First-principles data

## the gas-phase ligand exchange Ir(MeCp)(chd) + AlH3 → IrH(chd) + AlH2(MeCp), chd: 1,3-cyclohexadiene
ωB97M-V//ωB97X-D3(BJ) results
Eckart tunnelling correction κ for the highest-energy TS at 100 °C: 1
Eckart tunnelling correction κ for the highest-energy TS at 200 °C: 1
Eckart tunnelling correction κ for the highest-energy TS at 300 °C: 1
Eckart tunnelling correction κ for the highest-energy TS at 400 °C: 1

## the gas-phase reaction HfI4 + SiH3OH → Hf(OSiH3)I3 + HI, second reactant: a molecular model of a lone silanol, in its smallest model; surface modeled: silica
ωB97M-V//ωB97X-D3(BJ) results
Eckart tunnelling correction κ for the highest-energy TS at 100 °C: 1
Eckart tunnelling correction κ for the highest-energy TS at 200 °C: 1
Eckart tunnelling correction κ for the highest-energy TS at 300 °C: 1
Eckart tunnelling correction κ for the highest-energy TS at 400 °C: 1

## protonolysis channel of the gas-phase MoF6 + HN(CH3)2 reaction leading to Mo(N(CH3)2)F5 + HF
ωB97M-V//ωB97X-D3(BJ) results
Eckart tunnelling correction κ for the highest-energy TS at 100 °C: 1
Eckart tunnelling correction κ for the highest-energy TS at 200 °C: 1
Eckart tunnelling correction κ for the highest-energy TS at 300 °C: 1
Eckart tunnelling correction κ for the highest-energy TS at 400 °C: 1

## the gas-phase ligand exchange Pt(MeCp)(CH3)3 + Al(CH3)2Cl → Pt(MeCp)(CH3)2Cl + Al(CH3)3
ωB97M-V//ωB97X-D3(BJ) results
Eckart tunnelling correction κ for the highest-energy TS at 100 °C: 1
Eckart tunnelling correction κ for the highest-energy TS at 200 °C: 1
Eckart tunnelling correction κ for the highest-energy TS at 300 °C: 1
Eckart tunnelling correction κ for the highest-energy TS at 400 °C: 1

## MoO2F2 + H2 → MoH(O)(OH)F2 (addition, gas phase)
ωB97M-V//ωB97X-D3(BJ) results
Eckart tunnelling correction κ for the highest-energy TS at 100 °C: 13
Eckart tunnelling correction κ for the highest-energy TS at 200 °C: 3.8
Eckart tunnelling correction κ for the highest-energy TS at 300 °C: 2.3
Eckart tunnelling correction κ for the highest-energy TS at 400 °C: 1.8

## the gas-phase protolysis Ir(acac)(CO)2 + H2O2 → Ir(OOH)(CO)2 + Hacac, Hacac: acetylacetone (enol), acac: acetylacetonate
ωB97M-V//ωB97X-D3(BJ) results
Eckart tunnelling correction κ for the highest-energy TS at 100 °C: 1
Eckart tunnelling correction κ for the highest-energy TS at 200 °C: 1
Eckart tunnelling correction κ for the highest-energy TS at 300 °C: 1
Eckart tunnelling correction κ for the highest-energy TS at 400 °C: 1

## gas-phase reaction CH3CH2SH + Si(NH2)4 → NH3 + Si(NH2)3(SCH2CH3), second reactant: a molecular model of an amino group; surface modeled: silicon nitride
ωB97M-V//ωB97X-D3(BJ) results
Eckart tunnelling correction κ for the highest-energy TS at 100 °C: 1
Eckart tunnelling correction κ for the highest-energy TS at 200 °C: 1
Eckart tunnelling correction κ for the highest-energy TS at 300 °C: 1
Eckart tunnelling correction κ for the highest-energy TS at 400 °C: 1

## RuCl2(CO)3 + Si2H6 → Ru(SiH3)Cl(CO)3 + SiH3Cl (silylation, gas phase)
ωB97M-V//ωB97X-D3(BJ) results
Eckart tunnelling correction κ for the highest-energy TS at 100 °C: 1
Eckart tunnelling correction κ for the highest-energy TS at 200 °C: 1
Eckart tunnelling correction κ for the highest-energy TS at 300 °C: 1
Eckart tunnelling correction κ for the highest-energy TS at 400 °C: 1